DFT results

crystal, symmetry, system, theory, remark, result
amorphous Ga-Zn oxide (Ga:Zn = 1:2), -, "O atom (bonded to 1 Ga and 2 Zn; 3.19 Å from the defect) at interstitial H (charge +1; as a hydroxyl; nearest metals Ga at 2.2 Å, Ga at 2.4 Å, Zn at 2.5 Å, Zn at 2.7 Å and Zn at 2.9 Å)", HSE06 on r2SCAN geometries, such values missed their lab check; a learned potential made the glass, quadrupole coupling C_Q of ¹⁷O 4.25 MHz
Nb, Im-3m, "Hf on Nb's site at the 1/2⟨111⟩ screw dislocation, Burgers vector 1/2⟨111⟩, line along ⟨111⟩, one defect per 8.5 Å of line", PBEsol, -, distance from Hf to its nearest atom (in the bulk) 2.88 Å; Löwdin charge of Hf (in the bulk) -0.03 e
nitrogen-containing SiO2 on the (001) surface of silicon, -, "Si dangling bond (backed by three Si) with N in place of the Si (charge 0; 1.8 Å into the Si from the interface; nearest its centre are N at 0.0 Å, Si at 1.8 Å and Si at 1.8 Å) in a stack", PBEsol on HSE06 geometries, atoms' shifts narrowly missed their lab check; one small model of the interface, initial-state Si 2p binding-energy shift caused by the defect (one atom 4.1 Å from the defect's centre) 0.05 eV; initial-state O 1s binding-energy shift caused by the defect (one atom 4.2 Å from the defect's centre) -0.05 eV
In vacancy with added H near the amorphous HfO2/amorphous In2O3 interface, -, at a depth of 0.8 Å in amorphous In2O3 from interface 1, TASK, one site in one model; the glass itself may hold the carrier; involves a charge at which the stack's own anions bond to each other; the same calculation in HSE06 missed its lab check, transition level above valence band of amorphous In2O3 (+2/-1) 0.39 eV; transition level above valence band of amorphous In2O3 (+2/-2) 0.39 eV
"hydroxylated monoclinic ZrO2(001) with 7.5×10¹⁴ bridging OH/cm², after adsorbing 5.6×10¹⁴ HF/cm²", -, surface unit cell of 1.07 nm², r2SCAN+rVV10, "a lower structure may exist; a rebuilt layer, which a real surface needn't reach", shift of the vacuum level from the unmodified surface (against the potential deep in the slab) -0.16 eV
bare β-Ga2O3(010), -, "surface O atom (bonded to 2 Ga, and to Hf of the adsorbate; 0.1 Å below the adsorbate-free surface's top heavy atom) beside intact adsorbed HfCl4, coverage 0.73 per nm²", r2SCAN+rVV10, "the surface is metastable, as it has a lower form; at best metastable, as a reacted form is lower; a bond of the surface opens", shortest bond length O-Ga 1.88 Å; longest bond length O-Ga 1.90 Å; bond length O-Hf (to the adsorbate) 2.06 Å
hydroxylated (-111) face of monoclinic-phase HfO2 bearing 2.3 terminal and 2.3 bridging OH groups per square nanometer, -, "N atom (in C10H31N5Ta; bonded to H, 2 C and Ta; donating an H bond to O) of reacted Ta(NMe2)5 (turned into C10H31N5Ta (with H from the slab, on Hf and O)), adsorption density 0.76 nm⁻²", r2SCAN ΔSCF on r2SCAN+rVV10 geometries, not checked against measurements; other products may be lower, "core-level N 1s binding-energy shift (relative to N bonded to 2 C and Ta in gaseous Ta(NMe2)5, a mean over 5 such atoms) 1.74 eV; initial-state part of the N 1s shift (relative to N bonded to 2 C and Ta in gaseous Ta(NMe2)5, a mean over 5 such atoms) 2.03 eV; final-state (screening) part of the N 1s shift (relative to N bonded to 2 C and Ta in gaseous Ta(NMe2)5, a mean over 5 such atoms) -0.29 eV"
a-In–Ga–Zn–O with cation ratio In:Ga:Zn = 5:1:3, -, "O atom (bonded to 2 In and 2 Zn; 3.40 Å from the defect) at an O vacancy holding one H (charge +1; as H on metal; the missing O was bonded to 2 In and 2 Zn; nearest metals Zn at 1.9 Å, Zn at 2.0 Å, In at 2.2 Å, In at 2.4 Å and Ga at 3.3 Å)", LAK on r2SCAN geometries, such values missed their lab check; a learned potential made the glass, quadrupole coupling C_Q of ¹⁷O 4.03 MHz
Zr–O bond cleavage in ZrF3-OZr(OH)3 (a cluster model of ZrO2) by OH⁻ in aqueous solution, -, "1 M etchant, +3 explicit H2O, hydrolytic cleavage", r2SCAN-D4/SMD//B3LYP-D4, "this method missed its lab check; the change with temperature is unreliable; the metal has fewer neighbors than in many solids, so may react far more easily than its film; the metal may hold too few waters; ωB97M-V's barriers on metals are below measured ones; forms with a further bridge, which can be much lower, were left out", "log10 of the Eyring rate per bond in s⁻¹ (80 °C, 1 mol/L of etchant) 4.2"
monoclinic (P21/c) ZrO2 with Eu on 6.25% of the cation sites and compensating vacancies on 1.56% of the O sites, -, "stress-free, one quasi-random Zr30Eu2O63 cell", r2SCAN+rVV10, -, monoclinic angle 99.1 degrees; volume per cation site 35.68 Å³
InF3 (01-12), -, "ligand transfer F* + SnCl4 → Cl* + SnFCl3, which hands Cl to a top In atom (originally bonded to 6 F), surface unit cell of 1.17 nm²", r2SCAN+rVV10, the saddle may be that of another motion, zero-point correction to the activation barrier (from the adsorbed state) -0.04 eV; zero-point correction to the transition-state energy (relative to the separated reactants) 0.01 eV
cubic tantalum carbide, "Fm-3m, cubic", "Cr on the Ta site, chemical potentials bounded by the elemental phases or spontaneous vacancy formation, competing compounds not considered", r2SCAN, not checked against measurements, "solution energy (Ta-rich, Cr from bulk Cr) 0.60 eV; solution energy (C-rich, Cr from bulk Cr) -0.03 eV"
"InP (110) surface, bare before adsorption, with 0.7 × 10¹⁴ O atoms/cm² adsorbed", -, "reaction H2O(g) → O(surface) + H2(g), surface unit cell of 1.47 nm²", HSE06//r2SCAN+rVV10, "r2SCAN+rVV10 missed its lab check on metals; this coverage is unstable against its neighbours, or a lower structure was missed", mean reaction energy (from zero up to this coverage) 1.08 eV
O3 adsorbed on the Ir(211) surface with 1.6 preadsorbed EtCp ligands per nm², -, 1.82 nm² surface supercell, optB88-vdW//rev-vdW-DF2, "the same calculation in rev-vdW-DF2 missed its lab check on clean surfaces; includes a transfer of charge that depends on the cell, and is probably overstated; an adsorbed state may be short-lived; only a state on top of the layer, and a chemisorbed one may have been missed; it may split as it lands", adsorption energy (negative if bound) -1.02 eV
the aqueous cleavage of the Si-O bond of Si(OH)3-OSi(OH)3 (a cluster model of SiO2) by HF, -, "1 further explicit water, etchant at 1 mol/L, an alternative to the lowest path found, associative path", r2SCAN-D4/SMD//B3LYP-D4, this method missed its lab check, Gibbs energy barrier at 25 °C (largest rise from the reactants or any minimum reached first) 64.1 kJ/mol
missing silicon atom near the interface of pseudomorphic Si0.5Ge0.5 on Si(001), -, "7.5 Å from interface 1 into the Si, bonded to 4 Si atoms", HSE06, one site in one model; one charge is only metastable; this method missed its lab check, vertical level above valence band of Si0.5Ge0.5 (charge +2 to +1) -0.30 eV; relaxation energy after the vertical transition (charge +2 to +1) 0.11 eV; mass-weighted displacement ΔQ between the charge states (+2/+1) 4.1 amu^½ Å